At the BEEF-vdW on rev-vdW-DF2 geometries level, an ordered monolayer of the thiol C7H8S (R-SH → RS* + ½ H2, R = benzyl) on bare Ta(110) (remark: this kind of calculation missed its lab check; at one density or more, a packing with broken molecules is lower, so the layer may not last; at one density or more, a ring has leant over, and binds through its carbons) shows a packing density with the lowest energy per molecule among 3.72, 4.35 and 5.21 of 3.72 molecules/nm². At the r²SCAN+rVV10 on rev-vdW-DF2 geometries level, an ordered monolayer of the thiol C10H5F17S (R-SH → RS* + ½ H2, R = 1H,1H,2H,2H-perfluorodecyl) on bare Ir(111) substrate (remark: this kind of calculation missed its lab check) shows a packing density with the lowest energy per molecule among 2.24, 2.62 and 3.14 of 2.62 molecules/nm². According to optB88-vdW on rev-vdW-DF2 geometries, an ordered monolayer of the carboxylic acid C7HF5O2 (R-COOH → RCOO* + H*, R = pentafluorophenyl, H* on a surface anion) on TiO2(101) (anatase, clean surface) (remark: this kind of calculation missed its lab check) has a packing density with the lowest energy per molecule among 2.07, 2.58 and 3.45 of 2.58 molecules/nm². According to optB88-vdW on rev-vdW-DF2 geometries, an ordered monolayer of the carboxylic acid C9H18O2 (R-COOH → RCOO* + ½ H2, R = octyl) on bare Cu(110) (remark: this kind of calculation missed its lab check) has a packing density with the lowest energy per molecule among 3.72, 4.46 and 5.58 of 4.46 molecules/nm². According to rev-vdW-DF2, an ordered monolayer of C6H6O (R-OH → RO* + ½ H2, R = phenyl) on clean RuAl(110) surface (remark: this kind of calculation missed its lab check; r2SCAN+rVV10's magnetism here may be an artefact; at one density or more, a ring has leant over, and binds through its carbons) has a surface density that minimises the energy per molecule, of the two values 3.19 and 3.99 of 3.19 molecules/nm². At the BEEF-vdW on rev-vdW-DF2 geometries level, an ordered monolayer of the amine C8H19N (R-NH2 → RNH2*, R = octyl) on adsorbate-free β-phase Ga2O3(010) (remark: this kind of calculation missed its lab check; at one density or more, includes a rearrangement of the surface) shows a packing density with the lowest energy per molecule among 1.46, 2.91 and 4.37 of 1.46 molecules/nm². At the BEEF-vdW on rev-vdW-DF2 geometries level, an ordered monolayer of the alkene C14H28 (Ge-H* + R-CH=CH2 → Ge-CH2CH2R*, R = dodecyl) on Ge(111) with every atop Ge site capped by one H atom (remark: this kind of calculation missed its lab check) shows a surface density that minimises the energy per molecule, of the two values 3.61 and 4.81 of 3.61 molecules/nm². According to BEEF-vdW on rev-vdW-DF2 geometries, an ordered monolayer of the thiol C6H6S (R-SH → RS* + H*, R = phenyl, H* on a surface anion) on bare MgO(100) (remark: this kind of calculation missed its lab check; at one density or more, protons moved, so the layer isn't quite the equation's product) has a packing density with the lowest energy per molecule among 3.25, 3.79 and 4.55 of 3.79 molecules/nm².